First-principles data

At the r2SCAN on r2SCAN+rVV10 geometries level, an N atom (bonded to 2 C and Sn; N-C 1.44 to 1.45 Å, N-Sn 2.08 Å) of intact adsorbed Sn(NMe2)4 on hydroxylated monoclinic HfO2(-111), with 2.3 terminal OH and 2.3 bridging OH per nm² (coverage 0.76 per nm²) (remark: at best metastable, as a reacted form is lower) shows a Bader charge of N (ground state) of -1.30 e, a Bader charge of N (with the core hole, counting its charge) of -1.20 e and an adsorbate's gain of Bader electrons with the core hole (which overstates the charge transfer) of 0.13.

According to r2SCAN on r2SCAN+rVV10 geometries, a surface N atom (bonded to 2 Si, and to Al of the adsorbate; 0.4 Å below the adsorbate-free surface's top heavy atom; one of 3 alike) beside reacted AlMe2(OiPr) (split into Al (on N), 2 × CH3 (on Si) and C3H7O (on Si)) on adsorbate-free β-Si3N4(0001) (areal coverage of 0.67 per square nanometer) (remark: the surface is metastable, as it has a lower form; other products may be lower) has a Bader charge of N (ground state) of -2.29 e, a Bader charge of N (with the core hole, counting its charge) of -1.71 e and a range of the initial-state N 1s shifts over the like atoms (highest less lowest) of 0.19 eV.

At the r2SCAN on r2SCAN+rVV10 geometries level, an N atom (in a molecule with no bond to the surface; bonded to B and 2 C; accepting an H bond from O; one of 3 alike) of intact adsorbed B(NMe2)3 on α-cristobalite SiO2(101) with 4.9 single silanols per nm² (coverage 0.61 per nm²) shows a Bader charge of N (ground state) of -1.52 e, a Bader charge of N (with the core hole, counting its charge) of -1.33 e, an adsorbate's gain of Bader electrons with the core hole (which overstates the charge transfer) of 0.07 and a range of the initial-state N 1s shifts over the like atoms (highest less lowest) of 0.19 eV.

According to r²SCAN, Li on Ga's site next to a vacancy of N in wurtzite GaN (P63mc) (charge +1, atom: N with 3 Ga at 1.88 to 1.90 Å and 1 Li at 1.93 Å, 1.9 Å from the defect) has a Bader charge of N (ground state) of -1.66 e and a change in the Bader charge of N (from the perfect crystal) of -0.05 e.